Relaxed structures from a DFT study of these cases:
- H2 adsorbed on a full inhibitor layer of 3-hexyne (bound by hexyne → C6H9* + ½ H2; 3.4 per nm²) on bare Co(0001)
- the reaction C6H9* + H2 → hexyne + H* at a full inhibitor layer of 3-hexyne (bound by hexyne → C6H9* + ½ H2; 3.4 per nm²) on bare Co(0001)

They can include metastable forms and reference structures, such as a clean host or a free molecule. Learned potentials proposed many of the starting structures, and made any amorphous part.

A slab (C30Co112H45, net moment 197.4 μB), relaxed in r2SCAN+rVV10 with the first 56 atoms held:
187
Lattice="13.0347 0 0 -6.5174 11.2884 0 0 0 27.5" pbc="T T F"
Co 3.724 0.537 6
Co 10.242 0.537 6
Co -0.466 1.344 6
Co 6.052 1.344 6
Co 1.862 2.15 6
Co 8.38 2.15 6
Co 4.19 2.957 6
Co 10.707 2.957 6
Co 0 3.763 6
Co 6.517 3.763 6
Co 2.328 4.569 6
Co 8.845 4.569 6
Co -1.862 5.375 6
Co 4.655 5.375 6
Co 0.465 6.182 6
Co 6.983 6.182 6
Co -3.724 6.988 6
Co 2.793 6.988 6
Co -1.397 7.794 6
Co 5.121 7.794 6
Co 0.931 8.601 6
Co 7.448 8.601 6
Co -3.259 9.407 6
Co 3.259 9.407 6
Co -0.931 10.213 6
Co 5.586 10.213 6
Co -5.121 11.02 6
Co 1.397 11.02 6
Co 5.121 0.269 8.001
Co 11.638 0.269 8.001
Co 0.931 1.075 8.001
Co 7.448 1.075 8.001
Co 3.259 1.881 8.001
Co 9.776 1.881 8.001
Co -0.931 2.688 8.001
Co 5.586 2.688 8.001
Co 1.397 3.494 8.001
Co 7.914 3.494 8.001
Co 3.724 4.3 8.001
Co 10.242 4.3 8.001
Co -0.465 5.107 8.001
Co 6.052 5.107 8.001
Co 1.862 5.913 8.001
Co 8.38 5.913 8.001
Co -2.328 6.719 8.001
Co 4.19 6.719 8.001
Co 0 7.526 8.001
Co 6.517 7.526 8.001
Co -4.19 8.332 8.001
Co 2.328 8.332 8.001
Co -1.862 9.138 8.001
Co 4.655 9.138 8.001
Co 0.466 9.945 8.001
Co 6.983 9.945 8.001
Co -3.724 10.751 8.001
Co 2.793 10.751 8.001
Co 3.725 0.554 10.025
Co -0.45 1.346 10.048
Co -1.841 5.374 10.042
Co -3.719 6.988 10.017
Co 2.79 7.005 10.049
Co -1.375 7.805 10.02
Co -3.261 9.418 10.02
Co -0.912 10.223 10.043
Co -5.127 11.03 10.042
Co 10.247 0.546 10.09
Co 6.057 1.36 10.083
Co 8.405 2.15 10.092
Co 1.872 2.157 10.063
Co 10.699 2.938 10.051
Co 4.202 2.968 10.091
Co 0.006 3.797 10.055
Co 6.523 3.756 10.097
Co 2.345 4.566 10.062
Co 8.842 4.572 10.051
Co 4.659 5.348 10.068
Co 0.464 6.2 10.082
Co 6.976 6.185 10.09
Co 5.139 7.797 10.071
Co 0.942 8.639 10.092
Co 7.437 8.584 10.052
Co 3.264 9.411 10.081
Co 5.576 10.208 10.061
Co 1.401 11.031 10.075
Co -0.925 2.691 11.92
Co 10.278 4.293 11.921
Co -2.326 6.74 11.91
Co 4.207 6.722 11.922
Co -4.173 8.342 11.927
Co -1.892 9.125 11.918
Co 7.009 9.933 11.935
Co -3.734 10.738 11.931
Co 5.048 0.234 11.973
Co 11.73 0.259 12.019
Co 0.952 1.068 12.032
Co 3.295 1.844 12.02
Co 1.347 3.478 12.002
Co 7.913 3.573 12.048
Co 1.877 5.894 11.982
Co 8.474 5.939 12.008
Co -0.036 7.603 12.04
Co 2.763 10.714 12.039
Co 7.468 1.147 12.053
Co 9.791 1.91 12.112
Co 5.587 2.647 12.105
Co 3.69 4.317 12.106
Co -0.499 5.117 12.089
Co 6.018 5.081 12.064
Co 6.518 7.561 12.104
Co 2.286 8.265 12.072
Co 4.629 9.179 12.071
Co 0.434 9.979 12.074
C 6.552 0.049 13.438
C 10.274 0.496 13.44
C 1.934 2.143 13.515
C 2.772 3.236 13.491
C 7.55 4.926 13.519
C 0.42 6.234 13.462
C 7.071 6.217 13.457
C 4.24 10.492 13.549
C 5.813 1.218 13.575
C 1.445 7.148 13.552
C 3.29 4.391 14.138
C -0.48 5.359 14.125
C 6.743 7.417 14.138
C 0.282 10.139 14.135
C 9.985 1.675 14.166
H -1.048 2.471 14.31
H 2.496 5.081 14.404
H -2.021 6.846 14.386
H -4.252 8.055 14.437
H -1.772 9.565 14.47
H 1.292 10.025 14.515
H 0.551 0.933 14.638
H 9 1.718 14.629
H -0.047 4.465 14.57
H 5.765 7.429 14.615
H 8.951 3.889 14.713
H 5.349 4.003 14.711
H 7.596 9.328 14.718
C 1.518 1.425 14.791
C 7.924 4.235 14.816
H -2.536 5.223 14.803
C -1.689 5.907 14.843
H 3.169 7.112 14.762
C 7.782 8.258 14.84
H 2.235 0.608 14.94
C 11.092 2.353 14.931
H 7.336 3.318 14.887
C 2.139 7.471 14.867
H 4.511 8.832 14.872
C -0.782 9.427 14.921
C 4.571 9.918 14.921
H 4.527 0.479 15.049
C 5.163 1.366 14.958
H 4.48 2.207 14.976
H -0.588 8.358 14.961
H 2.235 8.55 14.968
C 4.464 4.521 15.07
H 5.626 10.144 15.116
H 4.727 5.575 15.171
H 10.805 3.339 15.291
H 11.396 1.767 15.809
H 0.772 3.133 15.916
H -1.47 6.105 15.902
H 7.8 8.044 15.917
H 2.659 10.325 15.903
C 1.469 2.302 16.037
H -0.824 9.798 15.955
H 6.926 0.71 16.058
H 4.225 4.148 16.077
C 7.798 5.057 16.091
H 1.479 5.802 16.109
H 8.489 5.901 16.079
C 1.54 6.892 16.146
C 3.729 10.406 16.099
C 6.095 1.411 16.166
H 6.79 5.451 16.228
H 10.444 0.157 16.349
H 6.51 2.405 16.334
H 2.452 2.721 16.262
H 0.539 7.275 16.338
H 1.144 1.716 16.9
H 8.042 4.436 16.957
H 2.17 7.164 16.996
H 3.951 9.802 16.983
H 5.544 1.138 17.07

A slab (C30Co112H47, net moment 197.4 μB), relaxed in r2SCAN+rVV10 with the first 56 atoms held:
189
Lattice="13.0347 0 0 -6.5174 11.2884 0 0 0 27.5" pbc="T T F"
Co 3.724 0.537 6
Co 10.242 0.537 6
Co -0.466 1.344 6
Co 6.052 1.344 6
Co 1.862 2.15 6
Co 8.38 2.15 6
Co 4.19 2.957 6
Co 10.707 2.957 6
Co 0 3.763 6
Co 6.517 3.763 6
Co 2.328 4.569 6
Co 8.845 4.569 6
Co -1.862 5.375 6
Co 4.655 5.375 6
Co 0.465 6.182 6
Co 6.983 6.182 6
Co -3.724 6.988 6
Co 2.793 6.988 6
Co -1.397 7.794 6
Co 5.121 7.794 6
Co 0.931 8.601 6
Co 7.448 8.601 6
Co -3.259 9.407 6
Co 3.259 9.407 6
Co -0.931 10.213 6
Co 5.586 10.213 6
Co -5.121 11.02 6
Co 1.397 11.02 6
Co 5.121 0.269 8.001
Co 11.638 0.269 8.001
Co 0.931 1.075 8.001
Co 7.448 1.075 8.001
Co 3.259 1.881 8.001
Co 9.776 1.881 8.001
Co -0.931 2.688 8.001
Co 5.586 2.688 8.001
Co 1.397 3.494 8.001
Co 7.914 3.494 8.001
Co 3.724 4.3 8.001
Co 10.242 4.3 8.001
Co -0.465 5.107 8.001
Co 6.052 5.107 8.001
Co 1.862 5.913 8.001
Co 8.38 5.913 8.001
Co -2.328 6.719 8.001
Co 4.19 6.719 8.001
Co 0 7.526 8.001
Co 6.517 7.526 8.001
Co -4.19 8.332 8.001
Co 2.328 8.332 8.001
Co -1.862 9.138 8.001
Co 4.655 9.138 8.001
Co 0.466 9.945 8.001
Co 6.983 9.945 8.001
Co -3.724 10.751 8.001
Co 2.793 10.751 8.001
Co 3.724 0.553 10.025
Co -0.451 1.345 10.048
Co -1.841 5.373 10.042
Co -3.719 6.987 10.017
Co -1.375 7.804 10.02
Co -3.261 9.417 10.02
Co -0.913 10.221 10.042
Co -5.129 11.029 10.043
Co 10.246 0.544 10.088
Co 6.057 1.359 10.084
Co 8.404 2.149 10.091
Co 1.87 2.156 10.064
Co 10.699 2.938 10.052
Co 4.201 2.968 10.09
Co 0.006 3.797 10.056
Co 6.522 3.756 10.097
Co 2.345 4.565 10.062
Co 8.841 4.571 10.053
Co 4.659 5.347 10.069
Co 0.464 6.2 10.081
Co 6.975 6.184 10.09
Co 2.79 7.005 10.05
Co 5.139 7.796 10.072
Co 0.941 8.638 10.092
Co 7.436 8.583 10.053
Co 3.264 9.41 10.082
Co 5.575 10.207 10.062
Co 1.401 11.03 10.075
Co -0.925 2.69 11.92
Co 10.278 4.293 11.921
Co -2.326 6.74 11.91
Co 4.207 6.722 11.924
Co -4.173 8.341 11.927
Co -1.893 9.124 11.917
Co 7.007 9.932 11.935
Co -3.735 10.737 11.931
Co 5.049 0.233 11.971
Co 11.728 0.257 12.018
Co 0.95 1.067 12.032
Co 3.292 1.843 12.02
Co 1.346 3.478 12.005
Co 7.912 3.572 12.049
Co 1.877 5.893 11.98
Co 8.474 5.94 12.007
Co -0.037 7.601 12.041
Co 2.761 10.714 12.038
Co 7.467 1.146 12.053
Co 9.791 1.91 12.111
Co 5.586 2.645 12.103
Co 3.691 4.316 12.107
Co -0.499 5.117 12.088
Co 6.018 5.079 12.064
Co 6.516 7.56 12.102
Co 2.286 8.264 12.072
Co 4.627 9.18 12.074
Co 0.433 9.978 12.073
C 6.555 0.051 13.439
C 10.27 0.497 13.439
C 1.932 2.144 13.516
C 2.772 3.235 13.492
C 7.554 4.928 13.52
C 0.423 6.231 13.462
C 7.07 6.218 13.456
C 5.807 1.215 13.574
C 1.448 7.143 13.552
C 4.237 10.494 13.551
C 3.296 4.386 14.141
C -0.474 5.353 14.124
C 6.736 7.417 14.136
C 0.285 10.14 14.134
C 9.988 1.678 14.165
H -1.044 2.478 14.302
H 2.507 5.081 14.408
H -2.011 6.84 14.394
H -4.262 8.057 14.441
H -1.77 9.579 14.482
H 1.297 10.024 14.509
H 0.549 0.934 14.639
H 9.005 1.728 14.629
H -0.038 4.459 14.565
H 5.758 7.423 14.614
H 8.966 3.906 14.712
H 5.357 3.998 14.705
H 7.586 9.332 14.71
C 1.517 1.423 14.79
C 7.934 4.24 14.815
H -2.531 5.217 14.801
C -1.682 5.898 14.846
H 3.174 7.11 14.762
C 7.771 8.262 14.839
H 2.233 0.606 14.935
C 11.103 2.346 14.93
H 7.357 3.316 14.885
C 2.143 7.467 14.866
H 4.525 8.841 14.882
C -0.777 9.43 14.923
C 4.57 9.928 14.927
C 5.154 1.362 14.956
H 4.464 2.197 14.97
H -0.59 8.359 14.951
H 2.237 8.546 14.967
H 4.527 0.47 15.053
C 4.471 4.509 15.072
H 5.621 10.169 15.124
H 4.73 5.564 15.182
H 10.816 3.325 15.31
H 11.418 1.744 15.794
H 0.781 3.132 15.921
H -1.463 6.088 15.906
H 7.785 8.054 15.917
H 2.652 10.298 15.911
C 1.475 2.297 16.039
H -0.807 9.791 15.961
H 6.917 0.721 16.063
H 4.237 4.124 16.076
C 7.8 5.059 16.091
H 1.479 5.8 16.108
H 8.483 5.909 16.081
C 1.543 6.889 16.145
C 3.72 10.41 16.101
C 6.086 1.423 16.163
H 6.788 5.443 16.229
H 10.408 0.17 16.334
H 6.5 2.419 16.318
H 2.459 2.713 16.26
H 0.542 7.275 16.336
H 1.151 1.711 16.901
H 8.049 4.439 16.956
H 2.172 7.161 16.996
H 3.962 9.826 16.992
H 5.535 1.161 17.07
H 9.416 3.295 19.512
H 8.827 3.115 19.924

A slab (C30Co112H47, net moment 197.4 μB), relaxed in r2SCAN+rVV10 with the first 56 atoms held:
189
Lattice="13.0347 0 0 -6.5174 11.2884 0 0 0 27.5" pbc="T T F"
Co 3.724 0.537 6
Co 10.242 0.537 6
Co -0.466 1.344 6
Co 6.052 1.344 6
Co 1.862 2.15 6
Co 8.38 2.15 6
Co 4.19 2.957 6
Co 10.707 2.957 6
Co 0 3.763 6
Co 6.517 3.763 6
Co 2.328 4.569 6
Co 8.845 4.569 6
Co -1.862 5.375 6
Co 4.655 5.375 6
Co 0.465 6.182 6
Co 6.983 6.182 6
Co -3.724 6.988 6
Co 2.793 6.988 6
Co -1.397 7.794 6
Co 5.121 7.794 6
Co 0.931 8.601 6
Co 7.448 8.601 6
Co -3.259 9.407 6
Co 3.259 9.407 6
Co -0.931 10.213 6
Co 5.586 10.213 6
Co -5.121 11.02 6
Co 1.397 11.02 6
Co 5.121 0.269 8.001
Co 11.638 0.269 8.001
Co 0.931 1.075 8.001
Co 7.448 1.075 8.001
Co 3.259 1.881 8.001
Co 9.776 1.881 8.001
Co -0.931 2.688 8.001
Co 5.586 2.688 8.001
Co 1.397 3.494 8.001
Co 7.914 3.494 8.001
Co 3.724 4.3 8.001
Co 10.242 4.3 8.001
Co -0.465 5.107 8.001
Co 6.052 5.107 8.001
Co 1.862 5.913 8.001
Co 8.38 5.913 8.001
Co -2.328 6.719 8.001
Co 4.19 6.719 8.001
Co 0 7.526 8.001
Co 6.517 7.526 8.001
Co -4.19 8.332 8.001
Co 2.328 8.332 8.001
Co -1.862 9.138 8.001
Co 4.655 9.138 8.001
Co 0.466 9.945 8.001
Co 6.983 9.945 8.001
Co -3.724 10.751 8.001
Co 2.793 10.751 8.001
Co 3.724 0.554 10.023
Co -0.45 1.346 10.048
Co -1.841 5.375 10.043
Co -3.719 6.988 10.017
Co 2.789 7.005 10.049
Co -1.375 7.805 10.02
Co -3.261 9.418 10.02
Co -0.913 10.223 10.042
Co -5.128 11.03 10.042
Co 10.246 0.546 10.09
Co 6.056 1.361 10.083
Co 1.871 2.157 10.063
Co 8.404 2.15 10.094
Co 10.699 2.938 10.053
Co 4.202 2.969 10.091
Co 0.006 3.797 10.056
Co 6.524 3.756 10.097
Co 2.345 4.566 10.062
Co 8.842 4.572 10.052
Co 4.659 5.348 10.069
Co 0.463 6.201 10.082
Co 6.976 6.185 10.09
Co 5.139 7.797 10.071
Co 0.941 8.639 10.092
Co 7.437 8.584 10.052
Co 3.263 9.412 10.081
Co 5.575 10.208 10.061
Co 1.401 11.031 10.075
Co -0.925 2.691 11.922
Co 10.278 4.294 11.922
Co -2.325 6.739 11.91
Co 4.206 6.722 11.922
Co -4.173 8.343 11.927
Co -1.893 9.125 11.917
Co 7.008 9.933 11.935
Co -3.735 10.738 11.93
Co 5.047 0.234 11.97
Co 11.728 0.26 12.019
Co 0.951 1.068 12.033
Co 3.294 1.844 12.02
Co 1.347 3.478 12.004
Co 1.877 5.894 11.981
Co 8.474 5.94 12.009
Co -0.037 7.602 12.04
Co 2.762 10.714 12.04
Co 7.467 1.146 12.053
Co 9.791 1.91 12.114
Co 5.586 2.648 12.105
Co 7.914 3.573 12.051
Co 3.688 4.317 12.109
Co -0.499 5.118 12.091
Co 6.019 5.082 12.063
Co 6.517 7.561 12.102
Co 2.286 8.266 12.07
Co 4.628 9.179 12.07
Co 0.432 9.98 12.074
C 6.546 0.05 13.438
C 10.27 0.495 13.442
C 1.932 2.141 13.516
C 2.773 3.232 13.493
C 7.551 4.926 13.522
C 0.423 6.236 13.464
C 7.072 6.218 13.456
C 1.45 7.147 13.548
C 4.239 10.492 13.548
C 5.806 1.219 13.572
C 3.285 4.388 14.144
C -0.474 5.359 14.128
C 6.74 7.418 14.136
C 0.272 10.139 14.135
C 9.987 1.675 14.168
H -1.046 2.473 14.302
H 2.488 5.075 14.411
H -2.023 6.838 14.387
H -4.256 8.06 14.437
H -1.786 9.571 14.459
H 1.279 10.023 14.522
H 0.546 0.933 14.638
H 9.002 1.723 14.632
H -0.038 4.467 14.573
H 5.763 7.426 14.613
H 8.95 3.893 14.723
H 5.345 4.002 14.71
H 7.59 9.333 14.709
C 1.514 1.424 14.792
C 7.923 4.243 14.823
H -2.525 5.215 14.818
C -1.682 5.905 14.849
H 3.178 7.108 14.754
C 7.777 8.263 14.837
H 2.229 0.606 14.94
C 11.1 2.348 14.93
H 7.332 3.329 14.902
C 2.151 7.476 14.857
H 2.257 8.556 14.946
H 4.518 8.83 14.866
C -0.798 9.429 14.915
C 4.573 9.916 14.919
H 4.511 0.481 15.04
C 5.148 1.367 14.952
H 4.468 2.209 14.968
H -0.608 8.359 14.953
C 4.462 4.521 15.071
H 5.627 10.145 15.115
H 4.726 5.576 15.168
H 10.814 3.331 15.301
H 11.409 1.756 15.802
H 0.774 3.132 15.922
H -1.458 6.112 15.905
H 7.792 8.054 15.914
H -0.844 9.798 15.95
H 2.66 10.323 15.9
C 1.469 2.298 16.04
H 6.903 0.703 16.057
H 4.226 4.151 16.08
C 7.797 5.078 16.09
H 1.477 5.828 16.12
H 8.487 5.923 16.067
C 1.551 6.917 16.145
C 3.73 10.398 16.098
C 6.075 1.408 16.164
H 6.789 5.473 16.222
H 6.494 2.4 16.334
H 2.452 2.714 16.266
H 0.555 7.315 16.337
H 10.448 0.146 16.358
H 1.142 1.711 16.901
H 8.043 4.47 16.963
H 2.187 7.192 16.99
H 3.948 9.787 16.978
H 5.521 1.136 17.065
H 8.919 1.969 17.534
H 9.123 1.901 18.246

A slab (C30Co112H45, net moment 197.4 μB), relaxed in r2SCAN+rVV10 with the first 56 atoms held:
187
Lattice="13.0347 0 0 -6.5174 11.2884 0 0 0 27.5" pbc="T T F"
Co 3.724 0.537 6
Co 10.242 0.537 6
Co -0.466 1.344 6
Co 6.052 1.344 6
Co 1.862 2.15 6
Co 8.38 2.15 6
Co 4.19 2.957 6
Co 10.707 2.957 6
Co 0 3.763 6
Co 6.517 3.763 6
Co 2.328 4.569 6
Co 8.845 4.569 6
Co -1.862 5.375 6
Co 4.655 5.375 6
Co 0.465 6.182 6
Co 6.983 6.182 6
Co -3.724 6.988 6
Co 2.793 6.988 6
Co -1.397 7.794 6
Co 5.121 7.794 6
Co 0.931 8.601 6
Co 7.448 8.601 6
Co -3.259 9.407 6
Co 3.259 9.407 6
Co -0.931 10.213 6
Co 5.586 10.213 6
Co -5.121 11.02 6
Co 1.397 11.02 6
Co 5.121 0.269 8.001
Co 11.638 0.269 8.001
Co 0.931 1.075 8.001
Co 7.448 1.075 8.001
Co 3.259 1.881 8.001
Co 9.776 1.881 8.001
Co -0.931 2.688 8.001
Co 5.586 2.688 8.001
Co 1.397 3.494 8.001
Co 7.914 3.494 8.001
Co 3.724 4.3 8.001
Co 10.242 4.3 8.001
Co -0.465 5.107 8.001
Co 6.052 5.107 8.001
Co 1.862 5.913 8.001
Co 8.38 5.913 8.001
Co -2.328 6.719 8.001
Co 4.19 6.719 8.001
Co 0 7.526 8.001
Co 6.517 7.526 8.001
Co -4.19 8.332 8.001
Co 2.328 8.332 8.001
Co -1.862 9.138 8.001
Co 4.655 9.138 8.001
Co 0.466 9.945 8.001
Co 6.983 9.945 8.001
Co -3.724 10.751 8.001
Co 2.793 10.751 8.001
Co 3.724 0.554 10.024
Co -0.45 1.346 10.047
Co -1.84 5.374 10.042
Co -3.719 6.988 10.017
Co 2.79 7.005 10.047
Co -1.375 7.805 10.02
Co -3.261 9.418 10.02
Co -0.913 10.223 10.043
Co -5.128 11.03 10.042
Co 10.246 0.546 10.09
Co 6.056 1.36 10.085
Co 8.404 2.15 10.093
Co 1.871 2.157 10.063
Co 10.699 2.939 10.052
Co 4.203 2.969 10.092
Co 0.006 3.797 10.056
Co 6.523 3.756 10.097
Co 2.345 4.566 10.061
Co 8.842 4.573 10.052
Co 4.659 5.348 10.069
Co 0.463 6.2 10.081
Co 6.976 6.185 10.09
Co 5.138 7.798 10.071
Co 0.941 8.639 10.091
Co 7.437 8.584 10.052
Co 3.264 9.412 10.081
Co 5.575 10.208 10.062
Co 1.401 11.031 10.075
Co -0.925 2.691 11.921
Co 10.278 4.294 11.921
Co -2.326 6.738 11.91
Co 4.206 6.722 11.922
Co -4.174 8.342 11.926
Co -1.894 9.124 11.918
Co 7.009 9.932 11.935
Co -3.735 10.738 11.93
Co 5.048 0.234 11.972
Co 11.728 0.26 12.019
Co 0.95 1.069 12.031
Co 3.294 1.843 12.02
Co 1.347 3.477 12.002
Co 7.913 3.573 12.048
Co 1.877 5.893 11.977
Co 8.473 5.941 12.009
Co -0.037 7.601 12.039
Co 2.761 10.714 12.041
Co 7.468 1.145 12.055
Co 9.791 1.911 12.112
Co 5.587 2.646 12.107
Co 3.688 4.317 12.11
Co -0.497 5.116 12.091
Co 6.017 5.081 12.064
Co 6.515 7.562 12.103
Co 2.287 8.267 12.066
Co 4.628 9.181 12.075
Co 0.431 9.978 12.074
C 6.548 0.044 13.44
C 10.267 0.496 13.439
C 1.932 2.141 13.515
C 2.774 3.23 13.493
C 7.55 4.927 13.519
C 0.426 6.236 13.462
C 7.069 6.218 13.456
C 1.454 7.146 13.543
C 5.811 1.214 13.576
C 4.245 10.497 13.553
C 3.287 4.385 14.146
C -0.465 5.355 14.129
C 6.733 7.416 14.137
C 0.264 10.129 14.135
C 9.984 1.676 14.167
H -1.062 2.512 14.306
H 2.491 5.071 14.416
H -2.027 6.817 14.389
H -4.266 8.06 14.444
H -1.801 9.589 14.457
H 1.269 10.002 14.522
H 0.542 0.938 14.637
H 8.998 1.723 14.627
H -0.021 4.465 14.572
H 5.755 7.421 14.612
H 8.956 3.895 14.71
H 5.347 3.997 14.714
H 3.181 7.082 14.748
H 7.578 9.332 14.714
C 1.513 1.423 14.79
C 7.928 4.24 14.816
H -2.509 5.19 14.829
C 2.162 7.475 14.848
C 7.766 8.263 14.841
H 2.225 0.601 14.934
C 11.095 2.341 14.939
H 7.341 3.323 14.892
C -1.675 5.89 14.853
H -0.64 8.354 14.936
H 2.294 8.552 14.923
H 4.556 8.852 14.891
C -0.815 9.427 14.909
C 4.583 9.939 14.932
C 5.158 1.363 14.958
H 4.476 2.205 14.977
H 4.521 0.477 15.05
C 4.464 4.516 15.074
H 5.629 10.198 15.134
H 4.729 5.571 15.173
H 10.792 3.301 15.355
H 11.434 1.72 15.779
H 0.783 3.132 15.924
H -1.448 6.103 15.907
H 7.779 8.053 15.919
H -0.853 9.786 15.948
H 2.653 10.272 15.909
C 1.474 2.295 16.04
H 6.91 0.693 16.063
H 4.227 4.144 16.083
C 7.806 5.065 16.09
H 1.437 5.857 16.118
H 8.495 5.91 16.071
C 1.549 6.943 16.14
C 3.718 10.41 16.101
C 6.089 1.406 16.167
H 6.798 5.457 16.23
H 10.381 0.175 16.328
H 6.518 2.395 16.326
H 2.46 2.705 16.264
H 0.567 7.374 16.332
H 1.146 1.708 16.9
H 8.056 4.448 16.957
H 2.195 7.197 16.983
H 3.97 9.837 16.996
H 5.535 1.148 17.072

A slab (C24Co112H37, net moment 198.4 μB), relaxed in r2SCAN+rVV10 with the first 56 atoms held:
173
Lattice="13.0347 0 0 -6.5174 11.2884 0 0 0 27.5" pbc="T T F"
Co 3.724 0.537 6
Co 10.242 0.537 6
Co -0.466 1.344 6
Co 6.052 1.344 6
Co 1.862 2.15 6
Co 8.38 2.15 6
Co 4.19 2.957 6
Co 10.707 2.957 6
Co 0 3.763 6
Co 6.517 3.763 6
Co 2.328 4.569 6
Co 8.845 4.569 6
Co -1.862 5.375 6
Co 4.655 5.375 6
Co 0.465 6.182 6
Co 6.983 6.182 6
Co -3.724 6.988 6
Co 2.793 6.988 6
Co -1.397 7.794 6
Co 5.121 7.794 6
Co 0.931 8.601 6
Co 7.448 8.601 6
Co -3.259 9.407 6
Co 3.259 9.407 6
Co -0.931 10.213 6
Co 5.586 10.213 6
Co -5.121 11.02 6
Co 1.397 11.02 6
Co 5.121 0.269 8.001
Co 11.638 0.269 8.001
Co 0.931 1.075 8.001
Co 7.448 1.075 8.001
Co 3.259 1.881 8.001
Co 9.776 1.881 8.001
Co -0.931 2.688 8.001
Co 5.586 2.688 8.001
Co 1.397 3.494 8.001
Co 7.914 3.494 8.001
Co 3.724 4.3 8.001
Co 10.242 4.3 8.001
Co -0.465 5.107 8.001
Co 6.052 5.107 8.001
Co 1.862 5.913 8.001
Co 8.38 5.913 8.001
Co -2.328 6.719 8.001
Co 4.19 6.719 8.001
Co 0 7.526 8.001
Co 6.517 7.526 8.001
Co -4.19 8.332 8.001
Co 2.328 8.332 8.001
Co -1.862 9.138 8.001
Co 4.655 9.138 8.001
Co 0.466 9.945 8.001
Co 6.983 9.945 8.001
Co -3.724 10.751 8.001
Co 2.793 10.751 8.001
Co -0.002 3.775 10.013
Co -1.859 5.378 10.033
Co 2.787 6.996 10.047
Co -1.389 7.795 10.028
Co -3.256 9.416 10.029
Co -5.12 11.032 10.049
Co 3.727 0.558 10.051
Co 10.253 0.554 10.08
Co -0.448 1.341 10.054
Co 6.05 1.351 10.08
Co 1.88 2.157 10.064
Co 8.388 2.156 10.102
Co 4.194 2.971 10.084
Co 10.69 2.957 10.052
Co 6.521 3.758 10.1
Co 2.327 4.579 10.092
Co 8.833 4.577 10.099
Co 4.658 5.363 10.058
Co 0.483 6.191 10.055
Co 6.988 6.186 10.098
Co -3.723 6.979 10.051
Co 5.137 7.799 10.066
Co 0.925 8.631 10.055
Co 7.443 8.589 10.051
Co 3.272 9.418 10.058
Co -0.918 10.221 10.057
Co 5.582 10.213 10.072
Co 1.395 11.03 10.072
Co -0.939 2.689 11.911
Co -0.45 5.114 11.943
Co 4.186 6.749 11.931
Co -4.172 8.339 11.935
Co 2.314 8.339 11.946
Co -1.883 9.112 11.931
Co 7.016 9.937 11.94
Co -3.72 10.741 11.946
Co 5.052 0.233 12.008
Co 0.964 1.061 12.038
Co 7.459 1.109 12.049
Co 1.296 3.472 11.979
Co 10.294 4.3 11.976
Co 5.993 5.091 12.042
Co -2.276 6.741 11.97
Co 0.009 7.522 11.955
Co 2.774 10.752 12.008
Co 11.735 0.277 12.053
Co 3.273 1.869 12.066
Co 9.771 1.92 12.085
Co 5.57 2.656 12.067
Co 7.894 3.569 12.097
Co 3.682 4.335 12.072
Co 8.486 5.944 12.137
Co 1.876 5.951 12.059
Co 6.506 7.57 12.073
Co 4.631 9.201 12.072
Co 0.451 9.921 12.076
H -3.084 5.681 12.995
C 10.315 0.548 13.451
C 5.964 1.188 13.545
C 1.922 2.249 13.542
C 2.618 3.432 13.47
C 6.96 6.265 13.454
C 0.038 11.232 13.478
C 7.394 4.953 13.551
C 4.145 10.501 13.55
C 2.882 4.759 13.942
H 1.935 5.336 14.045
C 9.885 1.72 14.121
C 6.594 7.461 14.124
C 0.358 10.015 14.134
H -1.192 2.562 14.417
H -4.417 8.131 14.489
H -1.681 9.381 14.478
H 1.371 9.924 14.521
H 0.479 1.079 14.627
H 8.892 1.644 14.561
H 5.605 7.461 14.575
H 7.413 9.411 14.632
C 1.413 1.62 14.825
H 5.347 2.843 14.771
H 8.179 3.379 14.764
H 10.534 3.666 14.824
H 4.882 4.854 14.788
H -0.469 8.144 14.834
C 7.598 8.348 14.825
H 3.691 8.859 14.832
C 5.462 1.761 14.859
C 10.843 2.619 14.858
C 7.703 4.347 14.906
C -0.677 9.216 14.886
C 4.249 9.801 14.9
H 4.442 1.378 14.986
C 3.865 5.168 15.013
H 2.133 0.845 15.115
H 3.869 6.257 15.101
H 5.291 9.517 15.056
H 9.448 5.594 15.271
H 6.758 4.146 15.419
H 0.592 3.452 15.65
C 8.569 5.226 15.804
H 10.922 2.334 15.917
H 7.562 8.204 15.913
H -0.697 9.498 15.948
H 7.321 1.771 16
C 1.224 2.618 15.961
H 3.579 4.758 15.991
H 2.744 10.95 15.987
C 6.294 1.413 16.089
C 3.77 10.598 16.109
H 6.332 0.336 16.249
H 8.011 6.09 16.163
H 10.921 0.18 16.281
H 2.185 3.028 16.277
H 8.907 4.659 16.674
H 0.757 2.139 16.824
H 5.859 1.873 16.98
H 3.809 9.973 17.003
